{"compound": "low-density a-InGaZnO4 model with ρ = 4.75 g·cm⁻³", "system": "In atom (neighbours O at 2.08, 2.09, 2.10, 2.20 and 2.27 Å; nearest metal Zn at 3.04 Å; 4.8 Å from the defect) at an O vacancy holding one H (charge 0; as H on metal; the missing O was bonded to 2 In and 1 Ga; nearest metals Ga at 1.8 Å, In at 2.3 Å, Zn at 2.9 Å, In at 3.0 Å and Ga at 3.1 Å)", "method": "LAK on r2SCAN geometries", "remark": "a learned potential made the glass; this form is never the stable one in HSE06", "integrated s spin density within the atom's PAW sphere [electrons]": 0.006, "p-orbital spin population in the atom's PAW sphere [electrons]": 0.003, "spin-up minus spin-down d occupation in the atom's PAW sphere [electrons]": 0.000}
{"compound": "a-GaZnO (Ga:Zn = 1:2)", "system": "Ga atom (neighbours O at 1.83, 1.86, 2.00 and 2.19 Å; H at 1.67 Å; nearest metal Ga at 2.96 Å; 1.67 Å from the defect) at an O vacancy holding one H (charge 0; as H on metal; the missing O was bonded to 2 Ga and 1 Zn; nearest metals Zn at 1.7 Å, Ga at 2.1 Å, Ga at 2.1 Å, Ga at 3.4 Å and Zn at 3.4 Å)", "method": "r2SCAN", "remark": "a learned potential made the glass; it may ionize in a larger cell; this form is never the stable one in HSE06", "integrated s spin density within the atom's PAW sphere [electrons]": 0.020, "p-orbital spin population in the atom's PAW sphere [electrons]": 0.028, "spin-up minus spin-down d occupation in the atom's PAW sphere [electrons]": 0.004}
{"compound": "a-GaZnO (Ga:Zn = 5:1)", "system": "O atom (neighbours Ga at 1.87 Å (which has 4 O), Ga at 1.89 Å (5 O), Ga at 2.07 Å (5 O); 4.46 Å from the defect) at an O vacancy holding one H (charge 0; as H on metal; the missing O was bonded to 3 Ga; nearest metals Ga at 1.5 Å, Ga at 2.9 Å, Ga at 3.1 Å, Ga at 3.2 Å and Ga at 3.3 Å)", "method": "HSE06 on r2SCAN geometries", "remark": "a learned potential made the glass; this form is never the stable one in HSE06", "integrated s spin density within the atom's PAW sphere [electrons]": 0.009, "p-orbital spin population in the atom's PAW sphere [electrons]": 0.065}
{"compound": "a-GaZnO (Ga:Zn = 2:1)", "system": "Ga atom (neighbours O at 1.89, 1.89, 1.99, 2.04 and 2.06 Å; nearest metal Ga at 2.82 Å; 2.1 Å from the defect) at an O vacancy with one H 3.0 Å away (charge 0; as H on metal; the missing O was bonded to 2 Ga and 2 Zn; the metals nearest to the vacant site are Ga at 1.9 Å, Zn at 2.1 Å, Ga at 2.1 Å, Zn at 3.2 Å and Ga at 3.2 Å)", "method": "LAK on r2SCAN geometries", "remark": "a learned potential made the glass; this form is never the stable one in HSE06", "integrated s spin density within the atom's PAW sphere [electrons]": 0.002, "p-orbital spin population in the atom's PAW sphere [electrons]": 0.002, "spin-up minus spin-down d occupation in the atom's PAW sphere [electrons]": 0.003}